crystal & space group & system & theory & result \\
\hline
SrLuCuS$_3$ & Cmcm & - & DFT (r2SCAN) & longest center-to-vertex distance in the Sr coordination polyhedron 3.088 Å \\
SrAl$_2$HfO$_6$ & Imm2 & -1.5% uniaxial strain along [100] & DFT-PBE & longest center-to-vertex distance in the Sr coordination polyhedron 2.507 Å; ⟨ε$_⊥$⟩ 0.330 % \\
ordered Sr$_{0.5}$Ca$_{0.5}$TaO$_3$ & Imm2 & -3.6% biaxial strain in the (001) plane & DFT (r2SCAN) & longest center-to-vertex distance in the Sr coordination polyhedron 3.330 Å; ε$_⊥$ (normal to the (001) plane) 3.129 % \\
Sr$_2$ZnTeO$_6$ & C2/m & +0.75% biaxial strain in the (001) plane & DFT-PBEsol & longest center-to-vertex distance in the Sr coordination polyhedron 2.627 Å; ε$_⊥$ (normal to the (001) plane) -0.568 % \\
ordered SrHf$_{0.5}$Ti$_{0.5}$O$_3$ & Amm2 & -3% uniaxial strain along [010] & DFT-PBEsol & longest center-to-vertex distance in the Sr coordination polyhedron 3.122 Å; ⟨ε$_⊥$⟩ 0.808 % \\
BaSrTi2O6 & Pm & at 1.5 GPa & DFT-PBEsol & longest center-to-vertex distance in the Sr coordination polyhedron 2.838 Å; (V − V$_0$)/V$_0$ -1.031 % \\
Sr$_2$RhO$_2$S$_2$ & Imm2 & +2% biaxial strain in the (001) plane & DFT-PBE & longest center-to-vertex distance in the Sr coordination polyhedron 3.460 Å; ε$_⊥$ (normal to the (001) plane) -1.269 % \\
SrMgF$_4$ (strontium magnesium fluoride) & Cmc2$_1$ & +1% biaxial strain in the (001) plane & DFT-PBE & longest center-to-vertex distance in the Sr coordination polyhedron 2.977 Å; ε$_⊥$ (normal to the (001) plane) -0.958 % \\
ordered Ba$_{0.5}$Sr$_{0.5}$HfO$_3$ & Imm2 & - & DFT (r2SCAN) & longest center-to-vertex distance in the Sr coordination polyhedron 2.714 Å \\
BaSrRu2O6 & Amm2 & +1.6% uniaxial strain along [100] & DFT-PBEsol & longest center-to-vertex distance in the Sr coordination polyhedron 2.609 Å; ⟨ε$_⊥$⟩ -0.520 % \\
ordered Ba$_{0.5}$Sr$_{0.5}$Zr$_{0.5}$Ti$_{0.5}$O$_3$ & Pmmm & -1.6% uniaxial strain along [010] & DFT-PBE & longest center-to-vertex distance in the Sr coordination polyhedron 2.901 Å; ⟨ε$_⊥$⟩ 0.403 % \\
Ba2SrTi3O9 & Cm & +1% biaxial strain in the (001) plane & DFT (r2SCAN) & longest center-to-vertex distance in the Sr coordination polyhedron 2.982 Å \\
Hf1 O6 Ru1 Sr2 & #12 & -1% biaxial strain parallel to (001) & DFT-PBE & longest center-to-vertex distance in the Sr coordination polyhedron 3.179 Å; ε$_⊥$ (normal to the (001) plane) 0.924 % \\
SrNb$_2$C$_2$ & P2/m & -1% biaxial strain in the (001) plane & DFT (r2SCAN) & longest center-to-vertex distance in the Sr coordination polyhedron 3.747 Å; ε$_⊥$ (normal to the (001) plane) 0.620 % \\
BaSrCoNiO$_5$ & Pmmm & -4.5% biaxial strain in the (100) plane & DFT-PBE & longest center-to-vertex distance in the Sr coordination polyhedron 2.707 Å; ε$_⊥$ (normal to the (100) plane) 5.089 % \\
SrRuO$_3$ (SRO) & Imma & - & DFT-PBEsol & longest center-to-vertex distance in the Sr coordination polyhedron 2.553 Å \\